zincblende gallium monoarsenide in F-43m, n-type carriers by HSE06 with spin–orbit coupling → Seebeck coefficient at 600 K (doping 1e+18 per cm³) -252 μV/K, Seebeck coefficient at 600 K (doping 1e+19 per cm³) -128 μV/K, Seebeck coefficient at 600 K (doping 1e+20 per cm³) -130 μV/K
orthorhombic dicalcium germanate in Pnma, n-type carriers by r2SCAN with spin–orbit coupling → Seebeck coefficient at 600 K (doping 1e+18 per cm³) -486 μV/K, Seebeck coefficient at 600 K (doping 1e+19 per cm³) -291 μV/K, Seebeck coefficient at 600 K (doping 1e+20 per cm³) -120 μV/K
hexagonal CaCdSn in P-62m, p-type transport by HSE06 with spin–orbit coupling → Seebeck coefficient at 600 K (doping 1e+18 per cm³) -90 μV/K, Seebeck coefficient at 600 K (doping 1e+19 per cm³) -89 μV/K, Seebeck coefficient at 600 K (doping 1e+20 per cm³) -62 μV/K, Seebeck coefficient at 600 K (doping 1e+21 per cm³) 37 μV/K
YPdAs in Pnma, electrons by r2SCAN with spin–orbit coupling (remark: The undoped crystal's own electrons and holes change the coefficient by 10 μV/K or more up to 10¹⁹ per cm³ at 300 K, up to 10²⁰ at 600 K and up to 10²⁰ at 900 K, and the second set's often at heavier doping and lower temperature too. Those values hang on the gap, and on giving electrons and holes the same relaxation time. r2SCAN can close a real gap. HSE06 gives these bands a gap of 0.02 eV) → Seebeck coefficient at 600 K (doping 1e+18 per cm³) -11 μV/K, Seebeck coefficient at 600 K (doping 1e+19 per cm³) -25 μV/K, Seebeck coefficient at 600 K (doping 1e+20 per cm³) -127 μV/K, Seebeck coefficient at 600 K (doping 1e+21 per cm³) -90 μV/K
orthorhombic AgAlSeS in I212121, p-type transport by r2SCAN with spin–orbit coupling → Seebeck coefficient at 600 K (doping 1e+18 per cm³) 763 μV/K, Seebeck coefficient at 600 K (doping 1e+19 per cm³) 565 μV/K, Seebeck coefficient at 600 K (doping 1e+20 per cm³) 369 μV/K, Seebeck coefficient at 600 K (doping 1e+21 per cm³) 185 μV/K
tetragonal Ag2MgGeSe4 in I-4, p-type transport by r2SCAN with spin–orbit coupling (remark: The undoped crystal's own electrons and holes change the coefficient by 10 μV/K or more up to 10¹⁸ per cm³ at 900 K, and the second set's often at heavier doping and lower temperature too. Those values hang on the gap, and on giving electrons and holes the same relaxation time. r2SCAN usually makes a gap too narrow. HSE06 gives these bands a gap of 1.54 eV) → Seebeck coefficient at 600 K (doping 1e+18 per cm³) 681 μV/K, Seebeck coefficient at 600 K (doping 1e+19 per cm³) 484 μV/K, Seebeck coefficient at 600 K (doping 1e+20 per cm³) 297 μV/K, Seebeck coefficient at 600 K (doping 1e+21 per cm³) 142 μV/K
cubic Sr3LaP3 in P213, p-type transport by HSE06 with spin–orbit coupling → Seebeck coefficient at 600 K (doping 1e+18 per cm³) 558 μV/K, Seebeck coefficient at 600 K (doping 1e+19 per cm³) 362 μV/K, Seebeck coefficient at 600 K (doping 1e+20 per cm³) 183 μV/K, Seebeck coefficient at 600 K (doping 1e+21 per cm³) 47 μV/K
monoclinic Mg3ZnO4 in Cm, n-type carriers by r2SCAN with spin–orbit coupling → Seebeck coefficient at 600 K (doping 1e+18 per cm³) -443 μV/K, Seebeck coefficient at 600 K (doping 1e+19 per cm³) -249 μV/K, Seebeck coefficient at 600 K (doping 1e+20 per cm³) -91 μV/K
rhombohedral uranium tetrafluoride oxide in R3m, n-type carriers by r2SCAN with spin–orbit coupling (remark: The electrons are so heavy that they may hop rather than move in bands, which the calculation assumes) → Seebeck coefficient at 600 K (doping 1e+18 per cm³) -856 μV/K, Seebeck coefficient at 600 K (doping 1e+19 per cm³) -657 μV/K, Seebeck coefficient at 600 K (doping 1e+20 per cm³) -459 μV/K, Seebeck coefficient at 600 K (doping 1e+21 per cm³) -260 μV/K
trigonal Ba2SrO3 in P-3m1, p-type transport by r2SCAN with spin–orbit coupling → Seebeck coefficient at 600 K (doping 1e+18 per cm³) 826 μV/K, Seebeck coefficient at 600 K (doping 1e+19 per cm³) 628 μV/K, Seebeck coefficient at 600 K (doping 1e+20 per cm³) 430 μV/K, Seebeck coefficient at 600 K (doping 1e+21 per cm³) 239 μV/K
trigonal HgGeSe in P3m1, p-type transport by HSE06 with spin–orbit coupling → Seebeck coefficient at 600 K (doping 1e+18 per cm³) -24 μV/K, Seebeck coefficient at 600 K (doping 1e+19 per cm³) 151 μV/K, Seebeck coefficient at 600 K (doping 1e+20 per cm³) 148 μV/K, Seebeck coefficient at 600 K (doping 1e+21 per cm³) 38 μV/K
hexagonal Zn2Mo3O8 in P63mc, p-type transport by HSE06 with spin–orbit coupling (remark: The holes are so heavy that they may hop rather than move in bands, which the calculation assumes) → Seebeck coefficient at 600 K (doping 1e+18 per cm³) 856 μV/K, Seebeck coefficient at 600 K (doping 1e+19 per cm³) 657 μV/K, Seebeck coefficient at 600 K (doping 1e+20 per cm³) 459 μV/K, Seebeck coefficient at 600 K (doping 1e+21 per cm³) 260 μV/K
orthorhombic Ba3Sb2O in Pbam, p-type transport by r2SCAN with spin–orbit coupling (remark: The undoped crystal's own electrons and holes change the coefficient by 10 μV/K or more up to 10¹⁸ per cm³ at 600 K and up to 10¹⁹ at 900 K, and the second set's often at heavier doping and lower temperature too. Those values, of which some even have their sign reversed, hang on the gap, and on giving electrons and holes the same relaxation time. r2SCAN usually makes a gap too narrow. HSE06 gives these bands a gap of 0.90 eV) → Seebeck coefficient at 600 K (doping 1e+18 per cm³) 437 μV/K, Seebeck coefficient at 600 K (doping 1e+19 per cm³) 443 μV/K, Seebeck coefficient at 600 K (doping 1e+20 per cm³) 254 μV/K, Seebeck coefficient at 600 K (doping 1e+21 per cm³) 86 μV/K
orthorhombic dibarium silicide in Pnma, n-type carriers by HSE06 with spin–orbit coupling → Seebeck coefficient at 600 K (doping 1e+18 per cm³) -181 μV/K, Seebeck coefficient at 600 K (doping 1e+19 per cm³) -254 μV/K, Seebeck coefficient at 600 K (doping 1e+20 per cm³) -111 μV/K
rhombohedral K4ZnAs2 in R-3m, n-type carriers by HSE06 with spin–orbit coupling → Seebeck coefficient at 600 K (doping 1e+18 per cm³) -410 μV/K, Seebeck coefficient at 600 K (doping 1e+19 per cm³) -219 μV/K, Seebeck coefficient at 600 K (doping 1e+20 per cm³) -74 μV/K
monoclinic scandium carbodiimide in C2/m, n-type carriers by r2SCAN with spin–orbit coupling → Seebeck coefficient at 600 K (doping 1e+18 per cm³) -663 μV/K, Seebeck coefficient at 600 K (doping 1e+19 per cm³) -465 μV/K, Seebeck coefficient at 600 K (doping 1e+20 per cm³) -267 μV/K, Seebeck coefficient at 600 K (doping 1e+21 per cm³) -80 μV/K
rhombohedral CaMgS2 in R-3m, n-type carriers by r2SCAN with spin–orbit coupling → Seebeck coefficient at 600 K (doping 1e+18 per cm³) -600 μV/K, Seebeck coefficient at 600 K (doping 1e+19 per cm³) -402 μV/K, Seebeck coefficient at 600 K (doping 1e+20 per cm³) -212 μV/K, Seebeck coefficient at 600 K (doping 1e+21 per cm³) -69 μV/K
orthorhombic RbLi2(NH2)3 in Cmcm, n-type carriers by HSE06 with spin–orbit coupling → Seebeck coefficient at 600 K (doping 1e+18 per cm³) -492 μV/K, Seebeck coefficient at 600 K (doping 1e+19 per cm³) -297 μV/K, Seebeck coefficient at 600 K (doping 1e+20 per cm³) -124 μV/K
monoclinic CaSn5Te6 in C2/m, p-type transport by r2SCAN with spin–orbit coupling (remark: The undoped crystal's own electrons and holes change the coefficient by 10 μV/K or more up to 10¹⁸ per cm³ at 600 K and up to 10¹⁹ at 900 K, and the second set's often at heavier doping and lower temperature too. Those values hang on the gap, and on giving electrons and holes the same relaxation time. r2SCAN usually makes a gap too narrow. HSE06 gives these bands a gap of 0.51 eV) → Seebeck coefficient at 600 K (doping 1e+18 per cm³) 401 μV/K, Seebeck coefficient at 600 K (doping 1e+19 per cm³) 297 μV/K, Seebeck coefficient at 600 K (doping 1e+20 per cm³) 168 μV/K, Seebeck coefficient at 600 K (doping 1e+21 per cm³) 66 μV/K
trigonal BaSr2Sb2 in P-3m1, p-type transport by r2SCAN with spin–orbit coupling (remark: The undoped crystal's own electrons and holes change the coefficient by 10 μV/K or more up to 10¹⁸ per cm³ at 900 K, and the second set's often at heavier doping and lower temperature too. Those values hang on the gap, and on giving electrons and holes the same relaxation time. r2SCAN usually makes a gap too narrow. HSE06 gives these bands a gap of 1.58 eV) → Seebeck coefficient at 600 K (doping 1e+18 per cm³) 656 μV/K, Seebeck coefficient at 600 K (doping 1e+19 per cm³) 459 μV/K, Seebeck coefficient at 600 K (doping 1e+20 per cm³) 271 μV/K, Seebeck coefficient at 600 K (doping 1e+21 per cm³) 121 μV/K
triclinic Rb4H4Te2O10·10H2O in P-1, n-type carriers by HSE06 with spin–orbit coupling → Seebeck coefficient at 600 K (doping 1e+18 per cm³) -554 μV/K, Seebeck coefficient at 600 K (doping 1e+19 per cm³) -358 μV/K, Seebeck coefficient at 600 K (doping 1e+20 per cm³) -173 μV/K, Seebeck coefficient at 600 K (doping 1e+21 per cm³) -42 μV/K
ZnHfO3 in R-3c, holes by r2SCAN with spin–orbit coupling → Seebeck coefficient at 600 K (doping 1e+18 per cm³) 760 μV/K, Seebeck coefficient at 600 K (doping 1e+19 per cm³) 562 μV/K, Seebeck coefficient at 600 K (doping 1e+20 per cm³) 366 μV/K, Seebeck coefficient at 600 K (doping 1e+21 per cm³) 190 μV/K
tetragonal PrBi2O4Br in P4/mmm, p-type transport by HSE06 hybrid DFT → Seebeck coefficient at 600 K (doping 1e+18 per cm³) 669 μV/K, Seebeck coefficient at 600 K (doping 1e+19 per cm³) 471 μV/K, Seebeck coefficient at 600 K (doping 1e+20 per cm³) 278 μV/K, Seebeck coefficient at 600 K (doping 1e+21 per cm³) 119 μV/K
In5SnSb3Te in P1, electrons by r2SCAN with spin–orbit coupling (remark: The undoped crystal's own electrons and holes change the coefficient by 10 μV/K or more up to 10¹⁸ per cm³ at 600 K and up to 10¹⁹ at 900 K, and the second set's often at heavier doping and lower temperature too. Those values hang on the gap, and on giving electrons and holes the same relaxation time. r2SCAN usually makes a gap too narrow. HSE06 gives these bands a gap of 0.12 eV) → Seebeck coefficient at 600 K (doping 1e+18 per cm³) -74 μV/K, Seebeck coefficient at 600 K (doping 1e+19 per cm³) -76 μV/K
γ-YDS, n-type carriers by r2SCAN with spin–orbit coupling → Seebeck coefficient at 600 K (doping 1e+18 per cm³) -507 μV/K, Seebeck coefficient at 600 K (doping 1e+19 per cm³) -311 μV/K, Seebeck coefficient at 600 K (doping 1e+20 per cm³) -136 μV/K, Seebeck coefficient at 600 K (doping 1e+21 per cm³) -50 μV/K
trigonal mercury dibromide in P-3m1, p-type transport by HSE06 with spin–orbit coupling → Seebeck coefficient at 600 K (doping 1e+18 per cm³) 755 μV/K, Seebeck coefficient at 600 K (doping 1e+19 per cm³) 557 μV/K, Seebeck coefficient at 600 K (doping 1e+20 per cm³) 367 μV/K, Seebeck coefficient at 600 K (doping 1e+21 per cm³) 202 μV/K
rhombohedral Zn5Se4S in R3m, n-type carriers by HSE06 with spin–orbit coupling → Seebeck coefficient at 600 K (doping 1e+18 per cm³) -343 μV/K, Seebeck coefficient at 600 K (doping 1e+19 per cm³) -161 μV/K, Seebeck coefficient at 600 K (doping 1e+20 per cm³) -47 μV/K
orthorhombic Ag2CdSiTe2Se2 in Fmm2, p-type transport by r2SCAN with spin–orbit coupling (remark: The undoped crystal's own electrons and holes change the coefficient by 10 μV/K or more up to 10¹⁸ per cm³ at 600 K and up to 10¹⁹ at 900 K, and the second set's often at heavier doping and lower temperature too. Those values, of which some even have their sign reversed, hang on the gap, and on giving electrons and holes the same relaxation time. r2SCAN usually makes a gap too narrow. HSE06 gives these bands a gap of 0.91 eV) → Seebeck coefficient at 600 K (doping 1e+18 per cm³) 399 μV/K, Seebeck coefficient at 600 K (doping 1e+19 per cm³) 439 μV/K, Seebeck coefficient at 600 K (doping 1e+20 per cm³) 255 μV/K, Seebeck coefficient at 600 K (doping 1e+21 per cm³) 91 μV/K
trigonal AgPt2Se3 in P-3m1, n-type carriers by HSE06 with spin–orbit coupling → Seebeck coefficient at 600 K (doping 1e+18 per cm³) -498 μV/K, Seebeck coefficient at 600 K (doping 1e+19 per cm³) -394 μV/K, Seebeck coefficient at 600 K (doping 1e+20 per cm³) -212 μV/K, Seebeck coefficient at 600 K (doping 1e+21 per cm³) -70 μV/K
Sr3Mg2Cu2Sb4 in P-3m1, electrons by HSE06 with spin–orbit coupling → Seebeck coefficient at 600 K (doping 1e+18 per cm³) -585 μV/K, Seebeck coefficient at 600 K (doping 1e+19 per cm³) -416 μV/K, Seebeck coefficient at 600 K (doping 1e+20 per cm³) -228 μV/K, Seebeck coefficient at 600 K (doping 1e+21 per cm³) -95 μV/K
Lu2O2S in P-3m1, holes by r2SCAN with spin–orbit coupling → Seebeck coefficient at 600 K (doping 1e+18 per cm³) 682 μV/K, Seebeck coefficient at 600 K (doping 1e+19 per cm³) 485 μV/K, Seebeck coefficient at 600 K (doping 1e+20 per cm³) 290 μV/K, Seebeck coefficient at 600 K (doping 1e+21 per cm³) 110 μV/K
rhombohedral Mg2TeS in R3m, p-type transport by r2SCAN with spin–orbit coupling → Seebeck coefficient at 600 K (doping 1e+18 per cm³) 569 μV/K, Seebeck coefficient at 600 K (doping 1e+19 per cm³) 371 μV/K, Seebeck coefficient at 600 K (doping 1e+20 per cm³) 177 μV/K, Seebeck coefficient at 600 K (doping 1e+21 per cm³) 43 μV/K